Si dangling bond with mixed back-bonding (two O, one Si) near SiO₂-covered Si(111), 1.4 Å deep in a-SiO₂, measured from interface 1 by TASK (remark: one site in one model; shallow levels aren't counted) → stable charge with the Fermi level at the VBM of Si 1 e, stable charge with the Fermi level at the CBM of Si 0.00 e